optB88-vdW//r2SCAN+rVV10 predicts that HfCl4 adsorbed on a full inhibitor layer of phenylphosphonic acid (bound by PhPO3H2 + OH* → PC6H5O3* + H* + H2O; 3.3 per nm²), less one molecule per cell, on OH-terminated amorphous HfO2 (6.7 OH nm⁻²) (1.19 nm² supercell) (remark: not checked against measurements; includes a rearrangement of the surface; one patch of a glass that a learned potential made) has an adsorption energy for molecular (undissociated) adsorption, negative if favourable of -1.65 eV.